Relaxed structures from a DFT study of interstitial O near the interface of SiO2 on Si3N4

They can include metastable forms and reference structures, such as a clean host or a free molecule. Learned potentials proposed many of the starting structures, and made any amorphous part.

A periodic cell (H22N162O151Si194, charge -2), relaxed in HSE06:
529
Lattice="11.3 11.3 0 -11.3 11.3 0 0.0291 0.0511 25.4063" pbc="T T T"
Si 1.045 7.95 0.004
O -5.009 10.178 0.125
Si -4.438 8.66 0.224
O 6.279 10.178 0.226
O -2.229 5.912 0.305
Si 6.838 8.659 0.275
Si -8.101 9.74 0.311
O -0.779 10.602 0.328
N 1.726 17.832 0.298
N 1.783 6.473 0.364
N -0.582 7.889 0.449
Si 3.222 9.735 0.368
O 10.412 10.642 0.371
O -2.302 17.229 0.36
N -0.623 19.22 0.445
Si -1.764 2.249 0.749
Si -1.625 13.564 0.711
O 5.099 17.246 0.674
O 5.01 5.91 0.794
N -7.114 8.379 0.783
N 4.187 8.351 0.844
N 1.679 9.258 0.91
Si 6.199 16.044 0.879
N 1.648 20.608 0.874
O -0.294 2.943 0.954
O -0.194 14.269 0.98
Si 1.089 2.047 1.071
N -7.531 11.16 1.089
Si 1.204 13.355 1.064
Si -5.158 16.09 1.093
N 3.759 11.12 1.184
N 5.252 14.707 1.245
N -3.087 3.114 1.308
Si 3.469 3.823 1.343
Si -5.8 10.917 1.289
N -2.981 14.398 1.283
Si -1.289 6.62 1.408
Si 5.488 10.935 1.391
Si 3.599 15.179 1.397
Si -1.293 17.93 1.42
N -5.022 12.334 1.637
O 2.621 13.848 1.574
O 2.512 2.551 1.676
N -6.214 14.809 1.733
N -4.673 8.013 1.808
N 6.632 7.954 1.846
N -2.012 12.18 1.835
N 6.171 12.358 1.796
Si -0.638 11.148 1.889
Si 10.54 11.166 1.937
N 9.174 12.211 1.918
Si 1.5 17.454 1.922
N -0.102 5.507 2.009
Si 1.515 6.131 1.986
N -0.115 16.823 1.99
Si -3.507 12.902 2.066
N 0.624 0.905 2.231
N 0.715 12.191 2.215
Si 7.652 12.954 2.173
N -4.2 5.323 2.309
N 2.657 16.338 2.273
N 2.712 4.962 2.354
Si -6.281 8.415 2.35
Si 5.031 8.399 2.405
N -4.162 16.573 2.432
Si 1.299 9.186 2.604
Si 1.272 20.504 2.575
Si -5.763 13.459 2.735
Si -3.34 3.946 2.804
N -6.118 10.054 2.797
Si 5.321 13.675 2.777
Si -3.21 15.194 2.802
Si -3.938 6.92 2.901
N -2.169 7.102 2.884
H -1.044 9.075 2.934
N -0.319 9.78 2.861
N 5.192 10.011 2.871
Si -7.559 11.024 2.879
N -2.138 18.409 2.919
N -0.348 21.096 2.871
Si 3.758 11.006 3.001
Si -3.886 18.215 2.962
H -1.049 20.373 2.983
N 1.46 7.529 3.097
N 1.448 18.86 3.064
O 4.154 14.884 3.236
N -4.197 13.853 3.407
Si -0.204 15.867 3.429
H 3.683 18.088 3.37
Si -0.351 4.608 3.453
H 3.641 6.825 3.48
N -8.938 10.199 3.504
N 6.965 13.979 3.462
N -6.911 7.461 3.642
N 2.374 10.126 3.568
N -6.993 12.569 3.633
N 0.855 3.425 3.749
N -1.841 3.842 3.718
N 4.415 7.43 3.7
N 1.019 14.701 3.691
N -1.737 15.126 3.719
Si 0.688 1.697 3.838
N 4.271 12.485 3.785
Si 0.757 12.999 3.841
Si 2.67 15.466 3.82
Si 2.359 4.231 3.858
H -1.566 13.068 4.029
H -1.598 1.834 4.078
N -0.849 1.291 4.477
Si -1.676 6.7 4.516
N -0.803 12.572 4.455
Si -1.586 17.966 4.533
N -0.165 5.986 4.647
N -4.511 7.336 4.553
N 6.839 7.332 4.596
N -0.075 17.245 4.635
Si 1.32 6.9 4.736
N 2.546 16.946 4.701
Si 1.42 18.155 4.681
N 2.393 5.649 4.751
N -9.353 12.439 4.905
N 3.413 3.51 4.997
N 1.905 12.37 4.98
N -2.887 5.529 5.099
Si -6.1 7.137 5.127
Si -9.42 10.711 5.091
Si 1.872 10.665 5.134
Si -7.785 13.149 5.1
N -2.816 16.811 5.111
Si 5.255 7.16 5.165
Si 3.46 13.115 5.229
H -3.864 13.756 5.186
H 7.363 13.786 5.193
Si -2.299 3.991 5.438
N 3.136 14.721 5.436
Si -2.208 15.273 5.429
N 0.3 10.338 5.704
N 0.316 21.709 5.679
N -2.073 7.759 5.829
Si -1.001 11.583 5.772
Si 10.267 11.595 5.788
Si -3.553 6.821 5.895
N -3.219 13.994 5.949
Si -3.481 18.098 5.915
N -2.006 19.035 5.853
Si 3.3 4.967 5.965
N 4.867 5.624 6.024
N 8.032 13.987 5.958
N 4.833 16.921 6.034
Si 3.231 16.257 6.055
N 1.846 7.662 6.233
N -8.244 10.133 6.234
N 1.857 18.974 6.193
H -0.485 4.981 6.346
N 3.067 10.088 6.277
N -2.381 10.666 6.266
N 8.915 10.653 6.281
H -0.344 16.175 6.335
H -5.762 10.64 6.438
N -6.259 8.238 6.525
H 5.569 10.565 6.502
N -1.152 4.277 6.641
N 5.064 8.214 6.568
N -1.071 15.536 6.636
N -7.129 12.816 6.68
Si -7.959 8.501 6.771
Si 3.353 8.476 6.805
N 4.19 12.73 6.773
Si -2.027 9.06 6.876
Si -2.001 20.353 6.885
Si 4.292 11.05 7.013
Si -7.037 11.113 6.968
N -0.584 0.833 7.33
N -0.574 12.121 7.324
N 2.284 5.144 7.385
N -4.316 6.532 7.383
Si 0.33 10.599 7.399
Si -5.5 16.54 7.427
N 2.204 16.524 7.442
Si 5.77 16.542 7.422
N -4.28 17.811 7.391
Si 0.351 21.928 7.379
Si -3.823 13.771 7.531
Si 7.447 13.764 7.547
N -5.233 14.816 7.642
N -3.632 9.147 7.718
N 7.704 9.123 7.743
Si -3.332 10.875 7.727
N 6.046 14.813 7.675
Si 1.828 6.763 7.754
Si -4.997 8.112 7.817
Si 6.339 8.092 7.843
Si 7.976 10.862 7.755
Si 1.789 18.135 7.757
N 6.799 12.137 7.942
N -4.51 12.155 7.905
N -0.575 9.248 7.971
N -0.542 20.578 7.957
N -9.675 11.502 8.143
Si -6.621 13.826 8.077
Si 4.649 13.815 8.088
Si -1.062 3.775 8.231
N 1.618 11.463 8.158
Si -1.035 15.068 8.238
N 0.577 3.143 8.268
N 3.167 7.655 8.341
N 0.587 14.425 8.313
N 3.14 19.025 8.331
Si 0.522 1.482 8.41
Si 0.535 12.761 8.411
N -2.383 2.693 8.503
N -2.375 14.001 8.501
Si 1.954 4.038 8.632
Si 1.938 15.365 8.648
N -7.096 10.841 8.7
N 4.213 10.775 8.751
N 4.885 16.84 8.842
N 4.92 5.512 8.853
N -8.034 14.366 8.877
N 3.26 14.401 8.899
N 0.584 6.921 8.956
N 0.567 18.28 8.984
N -2.439 11.144 9.172
N 8.884 11.132 9.194
Si 5.65 11.645 9.248
Si -5.64 11.659 9.223
Si 0.225 8.572 9.305
Si 0.222 19.924 9.324
Si 4.311 6.986 9.437
N -5.696 8.138 9.444
Si 2.589 10.934 9.442
Si -8.712 10.968 9.432
Si 4.275 18.315 9.419
N 5.637 8.108 9.466
N -1.084 4.831 9.589
Si -1.894 12.736 9.563
Si 9.404 12.737 9.57
N -1.078 16.147 9.575
H -5.998 16.259 9.61
H 5.243 16.282 9.606
N -6.201 13.147 9.706
N 5.066 13.126 9.719
N 1.678 9.515 9.873
N 1.676 20.864 9.884
N -0.215 1.257 9.973
N -0.223 12.525 9.968
H -1.98 16.251 10.015
H -1.939 4.816 10.122
N 1.705 4.799 10.172
Si 0.242 5.709 10.207
N 1.678 16.117 10.193
Si 0.232 17.042 10.208
N -4.841 10.638 10.291
N 6.473 10.627 10.306
Si -7.73 13.585 10.409
Si 3.547 13.585 10.414
Si -3.254 11.165 10.66
Si 8.055 11.161 10.675
N -8.893 12.292 10.671
N 2.394 12.275 10.674
Si -5.438 9.125 10.819
Si 5.875 9.116 10.834
N -0.403 8.649 10.902
N -0.407 20.006 10.92
N 3.866 6.471 11.033
N -2.859 12.857 10.966
N 8.441 12.858 10.974
N 3.846 17.789 11.022
H -2.501 18.352 11.048
H -2.506 7 11.059
Si 2.928 5.006 11.347
Si 0.653 0.856 11.368
Si 0.65 12.134 11.36
Si 2.911 16.318 11.351
Si 1.163 9.185 11.466
Si 1.169 20.52 11.478
N -7.618 14.767 11.706
N 3.655 14.77 11.716
N -0.13 6.221 11.85
Si -1.328 7.505 11.776
N -0.141 17.56 11.85
Si -1.328 18.848 11.782
O -4.26 8.729 11.907
O 7.047 8.728 11.932
N -6.83 9.165 11.902
N 4.476 9.151 11.907
N -2.594 10.738 12.216
N 8.705 10.747 12.238
Si -7.541 7.631 12.303
Si 3.767 7.619 12.309
N -10.348 10.684 12.288
N 0.939 10.651 12.275
N 2.041 7.996 12.404
N 2.036 19.321 12.407
Si -2.211 12.451 12.471
Si 9.081 12.459 12.484
N -0.517 1.587 12.596
N -0.51 12.873 12.588
O 2.241 5.402 12.781
O 2.233 16.727 12.788
Si 1.158 6.598 12.936
O -5.674 16.032 12.937
O 5.605 16.032 12.933
Si 1.15 17.922 12.936
Si -3.865 9.924 12.979
Si 7.436 9.93 12.998
N -5.209 11.053 13.019
N 6.087 11.053 13.029
Si -6.757 14.829 13.241
Si 4.523 14.83 13.244
N -1.685 8.146 13.323
Si -6.686 10.236 13.296
Si 4.614 10.227 13.299
N -1.69 19.47 13.336
H -1.128 8.974 13.502
O -8.026 11.127 13.515
O 3.266 11.106 13.503
H -1.136 20.298 13.522
O -5.876 13.536 13.577
O 5.408 13.537 13.584
N -6.64 7.05 13.742
N 4.666 7.041 13.748
O -3.248 12.923 13.656
O 8.04 12.931 13.667
Si 1.706 10.733 13.786
Si -9.587 10.755 13.801
Si -5.29 5.959 13.906
O -3.842 6.746 13.889
Si -4.78 12.435 13.935
Si 6.507 12.439 13.945
Si -5.279 17.257 13.917
O -3.834 18.05 13.91
Si 0.123 1.884 14.126
Si 0.124 13.174 14.121
O 1.206 3.072 14.169
O 1.185 14.381 14.191
O 0.846 6.875 14.518
Si -2.889 7.938 14.516
O 0.837 18.197 14.517
Si -2.887 19.249 14.534
O 3.615 3.727 14.603
N -3.731 9.437 14.632
O -10.368 11.873 14.63
O 0.945 11.866 14.613
O 3.601 15.032 14.611
O 1.523 9.421 14.681
N 7.565 9.444 14.653
O 1.534 20.738 14.686
N -6.449 9.544 14.882
N 4.848 9.54 14.886
O -1.025 2.191 15.2
Si -6.776 7.917 15.228
Si 4.528 7.912 15.233
O -1.036 13.453 15.189
O -5.096 5.164 15.317
O -5.093 16.459 15.328
Si 2.254 3.293 15.397
O -4.899 11.829 15.45
Si 2.243 14.597 15.412
Si 1.544 8.016 15.456
O 6.387 11.831 15.461
Si 1.542 19.33 15.458
Si -5.012 10.192 15.608
Si 6.277 10.194 15.624
O 3.063 7.617 15.822
O 3.06 18.927 15.823
O -2.194 7.769 15.962
O -2.185 19.08 15.977
O -8.876 13.192 16.249
O -5.657 7.406 16.314
O 5.647 7.404 16.319
O 2.419 13.19 16.252
O 1.533 4.384 16.409
O 1.536 15.684 16.44
Si -4.964 5.976 16.704
Si -4.956 17.277 16.711
Si -1.042 2.017 16.798
O -0.793 5.814 16.837
Si -1.045 13.301 16.788
O -0.787 17.115 16.842
O 0.852 8.24 16.89
O 0.84 19.556 16.886
O 8.762 12.888 17.149
Si -2.001 6.804 17.241
O -5.143 9.977 17.221
O 6.134 9.971 17.235
O -2.54 12.881 17.152
O 0.093 0.986 17.278
O -3.474 6.106 17.333
O 0.092 12.274 17.273
O -3.466 17.409 17.337
Si -1.992 18.107 17.251
Si 0.236 4.69 17.377
Si -9.601 12.216 17.38
Si 1.698 12.209 17.379
Si 0.227 15.983 17.395
O -0.693 3.391 17.532
O -9.331 10.595 17.494
O 1.978 10.588 17.486
O -0.702 14.682 17.509
O 5.467 16.439 17.734
O -5.817 16.446 17.751
Si 1.24 9.261 18.104
Si 1.23 20.565 18.108
O -6.605 14.125 18.403
O 4.681 14.113 18.389
Si -3.309 13.111 18.542
Si 7.975 13.107 18.532
Si -5.453 10.797 18.59
Si 5.837 10.785 18.613
O -4.01 14.572 18.6
O 7.272 14.564 18.579
O -1.643 7.531 18.657
O -0.19 9.701 18.727
O -6.905 11.494 18.735
O -4.449 12.025 18.674
O 6.848 12.008 18.669
O -9.021 12.893 18.735
O 2.269 12.882 18.739
Si 5.801 15.231 18.737
O -1.636 18.824 18.672
O -0.197 20.998 18.747
O 4.389 11.487 18.771
Si -5.48 15.238 18.752
O 0.678 5.117 18.853
O 0.618 16.397 18.888
Si -7.458 12.963 19.141
O 2.124 8.43 19.206
Si 3.831 12.963 19.151
O 2.122 19.723 19.191
Si -1.316 8.868 19.544
Si -1.317 20.157 19.567
O -2.725 9.619 19.748
O -2.227 12.812 19.692
O 9.048 12.812 19.69
O 8.562 9.585 19.783
O -5.252 9.874 19.906
O 6.044 9.859 19.928
O 3.851 6.587 20.23
O -5.531 15.964 20.184
O 5.757 15.958 20.166
O 3.86 17.903 20.237
Si 0.79 4.984 20.457
Si 2.523 7.499 20.497
Si 0.76 16.291 20.496
Si 2.521 18.8 20.489
O 1.898 3.835 20.706
O -7.36 13.405 20.69
O 3.928 13.428 20.688
O 1.873 15.144 20.722
Si -3.917 9.888 20.83
O 1.329 6.458 20.904
Si 7.372 9.863 20.864
O 1.323 17.769 20.901
Si 4.858 5.638 21.099
O -0.698 8.772 21.051
Si 4.868 16.941 21.095
O -0.702 20.07 21.076
O -0.607 4.534 21.189
Si -2.309 12.32 21.235
Si 8.97 12.316 21.229
O -0.636 15.878 21.261
Si 3.163 3.252 21.525
O -3.626 11.371 21.465
O 7.664 11.355 21.48
Si 3.15 14.569 21.535
O -1.055 11.377 21.61
O 10.234 11.385 21.585
O 2.878 8.472 21.749
O 2.862 19.798 21.723
O -2.32 2.441 21.998
O 4.032 4.545 21.97
O -5.448 6.551 21.965
O 5.796 6.569 21.993
O 7.259 8.742 22.023
O -4.027 8.764 21.974
O -2.32 13.742 22.006
O 4.03 15.86 21.962
Si -0.457 9.973 22.151
Si -0.465 21.295 22.152
O -10.186 10.316 22.344
Si -1.215 3.574 22.389
O 1.122 10.267 22.379
Si -1.24 14.887 22.445
O -8.624 13.782 22.831
O 2.668 13.789 22.83
O 0.017 2.696 22.928
Si 6.803 7.438 22.905
Si -4.453 7.456 22.857
Si 2.19 9.222 23.005
Si -9.134 9.251 22.966
O 0.005 14.022 22.957
O -3.114 6.615 23.224
O -3.224 17.811 23.29
O -1.166 9.477 23.505
O -1.179 20.845 23.52
O -1.876 4.427 23.58
Si 1.404 2.959 23.679
O 1.454 4.635 23.745
Si 1.411 14.279 23.696
O -1.972 15.664 23.664
O 1.444 15.957 23.711
O 1.273 8.157 23.816
O 1.211 19.527 23.776
O 3.671 6.544 24.03
O 3.641 17.892 23.986
O 3.213 9.836 24.11
O -8.104 9.865 24.063
Si -2.875 5.446 24.338
N -5.182 7.844 24.347
N 6.087 7.821 24.409
Si -2.968 16.681 24.44
Si 2.532 5.511 24.604
Si 2.517 16.833 24.599
H -1.712 13.141 24.739
O -4.276 4.828 24.83
H 9.459 13.123 24.775
O 1.452 1.922 24.915
O 1.425 13.185 24.884
O -4.371 16.063 25.021
Si -6.588 7.185 25.085
Si -1.335 9.29 25.102
Si -1.385 20.618 25.11
O 3.336 4.237 25.202
Si 4.701 7.167 25.159
O 3.285 15.593 25.227
O -2.86 8.927 25.35
O 8.395 8.914 25.308
Si 1.027 19.343 25.371
